Formula & Space group & Case & Functional & Remark & Result \\
\hline
intermetallic AgAuNiSn & P3m1 & under 5 GPa & GGA-PBEsol & - & theoretical band gap 0.0 eV \\
PbSb2O6 & Pmma & - & MACE-MPA-0 (machine-learned potential) & - & lowest optical phonon at the zone centre (negative if imaginary) -61.23 cm⁻¹ \\
intermetallic ErAuAg$_4$ & F-43m & - & PET-OMat-S (machine-learned potential) & not the ground state; without LO-TO splitting & highest zone-center phonon 252 cm⁻¹ \\
InAl2N2P & P3m1 & - & GGA-PBEsol & - & volume 15 Å³ per atom \\
SrC$_4$O$_4$ (strontium squarate) & I4$_1$/amd & - & GGA-PBEsol & - & volume 15 Å³ per atom \\
ZnAlAsSe & R3m & - & GGA-PBEsol & - & lattice constant a 4.000 Å; lattice constant c 19.55 Å; density 4.528 g/cm³; mean distance to the nearest neighbour 2.427 Å \\
In$_3$Ga$_4$Sb$_4$As$_3$ & R3m & biaxially strained by +2.4% in the (0001) plane & GGA-PBEsol & - & energy relative to the unstrained cell 10.06 meV/atom; mean in-plane stress, positive in tension 2.312 GPa \\
MnCo$_2$Ge (manganese cobalt germanide) & Fm-3m & biaxially strained by -0.8% in the (001) plane & PBEsol+DMFT & - & largest lasting moment of a d shell in the paramagnet 3.380 μB; largest instantaneous moment of a d shell 3.564 μB \\